Calculated properties

crystal & space group & system & method & remark & result \\
\hline
diamond cubic Si & Fd-3m & Au on Si's site next to interstitial O, in its lowest form at each charge & DD-r2SCAN & - & (0/-1) CTL above the VBM 0.72 eV; pressure dependence of the (0/-1) level above EV, d(ET − EV)/dP -3 meV/GPa; pressure coefficient of EC − ε(0/-1) -14 meV/GPa \\
ordered Ga0.75Al0.25P & P-43m & Mn-for-Ga substitution (MnGa), ordered phase of the alloy & HSE & less sure for a partly filled d or f shell; this method missed its lab check & (0/-1) CTL above the VBM 0.41 eV; (0/-1) CTL below the CBM 1.88 eV \\
alpha-quartz SiO2 & P3221 & B on Si's site next to P on Si's site, net spin 0 μB at charge 0 and 1 μB at charge -1, in a metastable form at charge 0 & HISS & one charge is never the lowest (negative U); this method missed its lab check & (0/-1) CTL above the VBM 8.41 eV; (0/-1) CTL below the CBM 0.57 eV \\
monoclinic hafnium(IV) oxide & P21/c & Sn–S defect pair (SnHf–SO), minimum-energy configuration at every charge state & DD-r2SCAN & its two charges lie on unlike sites or axes; not checked against measurements & (+2/0) CTL above the VBM 2.18 eV; pressure dependence of the (+2/0) level above EV, d(ET − EV)/dP 7 meV/GPa; pressure coefficient of EC − ε(+2/0) 1 meV/GPa \\
Zn2SnO4 & P4122 & In on Sn's site & HSE & the host's gap may be too narrow; not checked against measurements & (+1/-1) CTL above the VBM 0.72 eV; (+1/-1) CTL below the CBM 2.59 eV \\
ordered In0.25Al0.75As & P-43m & Cr-for-In substitution (CrIn), ordered phase of the alloy & DD-RSH-CAM & less sure for a partly filled d or f shell; this method missed its lab check & (0/-1) CTL above the VBM 0.70 eV; (0/-1) CTL below the CBM 1.56 eV \\
aluminium nitride & - & As-for-Al substitution (AsAl), total spin moment of 1 μB in the -3 charge state and 0 μB in the -4 charge state & DD-r2SCAN & one charge is never the lowest (negative U); an unsure charge correction & (-3/-4) CTL above the VBM 6.07 eV; (-3/-4) CTL below the CBM 0.57 eV \\
tetragonal strontium titanium trioxide & - & Tc-for-Ti substitution (TcTi), total spin moment of 3 μB in the 0 charge state and 2 μB in the -1 charge state & DD-r2SCAN & depends on the cell's size; may include a distortion of the host itself & (0/-1) CTL above the VBM 3.56 eV; (0/-1) CTL below the CBM 0.19 eV \\
β-Ga2O3 & C2/m & Mg on Ga's site next to Zn on Ga's site, in its lowest form at each charge & HSE & the pair may not be bound; its two charges lie on unlike sites or axes; not checked against measurements & (-1/-2) CTL above the VBM 1.60 eV; pressure dependence of the (-1/-2) level above EV, d(ET − EV)/dP 0 meV/GPa; pressure coefficient of EC − ε(-1/-2) 47 meV/GPa \\
zircon (ZrSiO4) & - & Y–Y defect pair (YZr–YZr), minimum-energy configuration at every charge state & DD-r2SCAN & the spin is unsure; not checked against measurements & (0/-1) CTL above the VBM 1.20 eV; pressure dependence of the (0/-1) level above EV, d(ET − EV)/dP -3 meV/GPa; pressure coefficient of EC − ε(0/-1) 30 meV/GPa \\
MgZn3Se4 & P-43m & La on Mg's site, an ordered alloy & DD-RSH-CAM + a hydrogenic model with r2SCAN's band mass & less sure for a partly filled d or f shell; this method missed its lab check & (+1/0) CTL above the VBM 3.34 eV; (+1/0) CTL below the CBM 0.03 eV \\
B4C & Cm & Te on C's site, on the 2a site with 6 B neighbours at a mean 1.74 Å & DD-RSH-CAM & - & (+2/0) CTL above the VBM 2.21 eV; (+2/0) CTL below the CBM 1.80 eV; (0/-2) CTL above the VBM 2.86 eV; (0/-2) CTL below the CBM 1.15 eV \\
Al4Sb3As & P-43m & Ti on Al's site, an ordered alloy & DD-RSH-CAM & spin-orbit coupling matters here, and is left out; less sure for a partly filled d or f shell; this method missed its lab check & (0/-1) CTL above the VBM 0.93 eV; (0/-1) CTL below the CBM 0.54 eV \\
cuprite red copper oxide & - & H interstitial (H_i), M_tot = 1 μ_B at q = 0, M_tot = 0 μ_B at q = -1, metastable state at q = 0 & HISS & this method missed its lab check & (0/-1) CTL above the VBM 1.33 eV; (0/-1) CTL below the CBM 1.53 eV \\
2H-molybdenum(IV) telluride & P63/mmc & Ni interstitial (Ni_i) & DD-RSH-CAM & a lower state may be missing; less sure for a partly filled d or f shell; this method missed its lab check & (+2/+1) CTL above the VBM 0.59 eV; (+2/+1) CTL below the CBM 0.55 eV \\
diamond (carbon) & - & substitutional Pd dopant (PdC), total spin moment of 1 μB in the +1 charge state and 2 μB in the 0 charge state & r²SCAN & the spin is unsure; this method missed its lab check & (+1/0) CTL above the VBM 1.83 eV; (+1/0) CTL below the CBM 2.53 eV \\
hexagonal La2O3 & P-3m1 & K on La's site & DD-RSH-CAM & r2SCAN misplaces the host's 4f levels; the host's gap may be too wide & (0/-2) CTL above the VBM 1.96 eV; (0/-2) CTL below the CBM 4.27 eV \\
Ti adatom on freestanding monolayer 2H-WSe2 under 4% biaxial tensile strain & - & - & r2SCAN+rVV10 & a shallow level, mostly set by the cell's size; depends on the cell's size; the same atoms are lower as another defect; such values missed their lab check & (+1/0) CTL above the VBM 0.73 eV; (+1/0) CTL below the CBM 0.39 eV; (+1/0) charge transition level relative to the vacuum level -4.68 eV \\
CaF2 & Fm-3m & Rh on Ca's site & r2SCAN with HSE06 band edges & less sure for a partly filled d or f shell; an unsure finite-size correction; the carriers may be the host's own; a charge may not be stable; the host's gap may be too narrow & (+3/+2) CTL above the VBM 0.81 eV; (+3/+2) CTL below the CBM 8.63 eV \\
α-AlF3 & R-3c & vanadium (V, which isn't a vacancy) on Al's site & HSE & less sure for a partly filled d or f shell; the host's gap may be too narrow; this method missed its lab check & (+1/0) CTL above the VBM 3.46 eV; (+1/0) CTL below the CBM 7.08 eV; (0/-1) CTL above the VBM 7.30 eV; (0/-1) CTL below the CBM 3.24 eV \\
gallium mononitride & - & Be–As defect pair (BeGa–AsN), minimum-energy configuration at every charge state & r²SCAN & not checked against measurements & (0/-1) CTL above the VBM 0.98 eV; pressure dependence of the (0/-1) level above EV, d(ET − EV)/dP 6 meV/GPa; pressure coefficient of EC − ε(0/-1) 30 meV/GPa \\
zinc monoselenide & - & C-for-Zn substitution (CZn) & G0W0 from r2SCAN + r2SCAN relaxation energies & a charge may not be stable; the host's gap may be too narrow; not converged with the cell's size; not checked against measurements & (+1/0) CTL above the VBM 1.44 eV; (0/-1) CTL above the VBM 1.56 eV; (-1/-2) CTL above the VBM 2.51 eV \\
ordered GeSe0.25S0.75 & P-1 & Mo interstitial (Mo_i), ordered phase of the alloy & DD-RSH-CAM & a lower state may be missing; less sure for a partly filled d or f shell; this method missed its lab check & (+3/+2) CTL above the VBM 0.45 eV; (+3/+2) CTL below the CBM 1.12 eV; (+2/0) CTL above the VBM 0.88 eV; (+2/0) CTL below the CBM 0.69 eV; (0/-2) CTL above the VBM 1.23 eV; (0/-2) CTL below the CBM 0.34 eV \\
YAG (yttrium aluminium garnet) & - & Ni-for-Y substitution (NiY) & HSE & less sure for a partly filled d or f shell; the host's gap may be too narrow; this method missed its lab check & (+1/0) CTL above the VBM 0.93 eV; (+1/0) CTL below the CBM 5.35 eV; (0/-1) CTL above the VBM 1.30 eV; (0/-1) CTL below the CBM 4.99 eV; (-1/-2) CTL above the VBM 5.17 eV; (-1/-2) CTL below the CBM 1.11 eV \\
α-aluminum(III) oxide & R-3c & Y–C defect pair (YAl–CAl), minimum-energy configuration at every charge state & HSE & not checked against measurements & (+1/0) CTL above the VBM 4.68 eV; pressure dependence of the (+1/0) level above EV, d(ET − EV)/dP -11 meV/GPa; pressure coefficient of EC − ε(+1/0) 62 meV/GPa \\
4H-SiC & P63mc & Mg on Si's site next to O on C's site, in its lowest form at each charge & HSE & not checked against measurements & (0/-1) CTL above the VBM 2.99 eV; pressure dependence of the (0/-1) level above EV, d(ET − EV)/dP 19 meV/GPa; pressure coefficient of EC − ε(0/-1) -17 meV/GPa \\
rhombohedral lanthanum aluminium oxide & - & H–Sr defect pair (H_i–Sr_La), minimum-energy configuration at every charge state & DD-r2SCAN & the pair may not be bound; not checked against measurements & (0/-2) CTL above the VBM 5.00 eV \\
cubic Y2O3 & Ia-3 & interstitial Ni & DD-RSH-CAM & a lower state may be missing; less sure for a partly filled d or f shell; a charge may not be stable; the host's gap may be too wide; this method missed its lab check & (+1/0) CTL above the VBM 6.02 eV; (+1/0) CTL below the CBM 1.06 eV \\
ordered In0.5Al0.5P & P-4m2 & Ta-for-Al substitution (TaAl) & r2SCAN with HSE06 band edges & spin-orbit coupling matters here, and is left out; less sure for a partly filled d or f shell; a charge may not be stable & (0/-1) CTL above the VBM 2.24 eV; (0/-1) CTL below the CBM 0.03 eV \\
rutile SnO2 & P42/mnm & Sb on Sn's site next to a vacancy of O, in its lowest form at each charge & r²SCAN & the pair may not be bound; its two charges lie on unlike sites or axes; not checked against measurements & (+3/+1) CTL above the VBM 0.70 eV; pressure dependence of the (+3/+1) level above EV, d(ET − EV)/dP 1 meV/GPa; pressure coefficient of EC − ε(+3/+1) 53 meV/GPa \\
Ag_Pd in a penta-PdS2 single layer without substrate & - & - & r2SCAN+rVV10 & such values missed their lab check & (+1/0) CTL above the VBM -0.04 eV; (+1/0) CTL below the CBM 1.48 eV; (+1/0) charge transition level relative to the vacuum level -5.80 eV; (0/-1) CTL above the VBM 1.40 eV; (0/-1) CTL below the CBM 0.04 eV; (0/-1) charge transition level relative to the vacuum level -4.35 eV \\
wurtzite ZnO & P63mc & Te on O's site, net spin 0 μB at charge +2 and 1 μB at charge +1 & HISS & this method missed its lab check & (+2/+1) CTL above the VBM 1.25 eV; (+2/+1) CTL below the CBM 2.22 eV \\